r²SCAN-D4 geometry with van der Waals radii predicts that Cd(pyrazine)(triazine)NbOF5 has a pore-limiting diameter of 4.05 Å. PBE-D4 gives Zn(pyrazine)2TiF6 a pore-limiting diameter of 3.47 Å, a CO2 binding energy (BE) of 53.0 kJ mol⁻¹, a C2H2 binding energy (BE) of 54.7 kJ mol⁻¹ and a Xe binding energy of 33.7 kJ mol⁻¹. r²SCAN-D4 geometry with van der Waals radii gives the coordination polymer [Zn(SiF6)(pyrazine)(aminopyrazine)]_n a pore-limiting diameter of 3.03 Å. r²SCAN-D4 geometry with van der Waals radii predicts that Mg(pyz)2(SiF6) under +2% strain has a pore-limiting diameter of 3.70 Å. The DFT code (rVV10) predicts that Ni(pyz)2(NbOF5) under +0.5% strain has a pore-limiting diameter of 3.13 Å, a CO2 binding energy (BE) of 64.1 kJ mol⁻¹, a C2H2 binding energy (BE) of 64.4 kJ mol⁻¹ and a Xe binding energy of 45.9 kJ mol⁻¹.